Calculations on Sb-site Ga (Ga_Sb) in antimonselite (Sb2Se3) (4c Wyckoff site, 5 Se neighbors, mean distance 2.84 Å) with r2SCAN+rVV10 with HSE06 band edges (remark: a further charge may be stable; a charge may not be stable) yield a highest stable charge state of 0.00 e.

With r2SCAN+rVV10, we obtain for TiN(111), with a full layer of F in the places of the next N (remark: an idealized termination) a WF of 4.33 eV.